Computed values

With r2SCAN+rVV10 on rev-vdW-DF2 geometries, we obtain for an ordered monolayer of the phosphonic acid C4H11O3P (R-PO(OH)2 → RPO3* + H2, R = butyl) on bare Rh(111) (4.6 molecules per nm², 2 per cell) (remark: not checked against measurements) a reaction energy per molecule (from the uncoated surface and the gas, negative if favourable) of -1.29 eV and a work function of the uncoated surface of 5.25 eV. With optB88-vdW on rev-vdW-DF2 geometries, we obtain for an ordered monolayer of the sulfonic acid C18H38O3S (R-SO3H → RSO3* + H*, R = octadecyl, H* on a surface anion) on bare (101̄0)-oriented GaN surface (3.04 molecules per nm², 1 per cell) (remark: not checked against measurements) a reaction energy per molecule (from the uncoated surface and the gas, negative if favourable) of -5.90 eV. Calculations on an ordered monolayer of the alcohol C8H18O (R-OH → RO* + ½ H2, R = octyl) on bare Pt(111) (5 molecules per nm², 1 per cell) with optB88-vdW on rev-vdW-DF2 geometries (remark: not checked against measurements) yield a reaction energy per molecule (from the uncoated surface and the gas, negative if favourable) of -0.51 eV. With optB88-vdW on rev-vdW-DF2 geometries, we obtain for an ordered monolayer of the amine C12H27N (R-NH2 → RNH2*, R = dodecyl) on bare (101̄0)-oriented AlN surface (4.32 molecules per nm², 2 per cell) (remark: not checked against measurements; protons moved, so the layer isn't quite the equation's product) a reaction energy per molecule (from the uncoated surface and the gas, negative if favourable) of -3.77 eV. Calculations on an ordered monolayer of the carboxylic acid C19H38O2 (R-COOH → RCOO* + ½ H2, R = octadecyl) on bare θ-TaN(0001), Ta termination (4.48 molecules per nm², 1 per cell) with optB88-vdW on rev-vdW-DF2 geometries (remark: not checked against measurements; the uncoated surface has a lower, rebuilt form; a carboxylate has bent over, and binds through its carbon too) yield a reaction energy per molecule (from the uncoated surface and the gas, negative if favourable) of -5.25 eV. With rev-vdW-DF2, we obtain for an ordered monolayer of the carboxylic acid C9H18O2 (R-COOH → RCOO* + H*, R = octyl, H* on a surface anion) on bare rutile GeO₂(110) (3.74 molecules per nm², 2 per cell) (remark: not checked against measurements; sensitive to the slab's thickness) a reaction energy per molecule (from the uncoated surface and the gas, negative if favourable) of -2.52 eV and a reaction energy per area (from the uncoated surface and the gas, negative if favourable) of -9.4 eV/nm². Calculations on an ordered monolayer of the alkyne C10H18 (R-C≡CH → RCC* + ½ H2, R = octyl) on bare (110)-oriented NiAl surface (3.46 molecules per nm², 2 per cell) with rev-vdW-DF2 (remark: not checked against measurements) yield a reaction energy per molecule (from the uncoated surface and the gas, negative if favourable) of -1.70 eV, a reaction energy per area (from the uncoated surface and the gas, negative if favourable) of -5.9 eV/nm² and a work function of the uncoated surface of 4.89 eV. With BEEF-vdW on rev-vdW-DF2 geometries, we obtain for an ordered monolayer of the carboxylic acid C12H24O2 (R-COOH → RCOO* + ½ H2, R = undecyl) on unmodified silver (111) (4.63 molecules per nm², 1 per cell) (remark: not checked against measurements) a reaction energy per molecule (from the uncoated surface and the gas, negative if favourable) of -0.68 eV and a work function of the uncoated surface of 4.65 eV.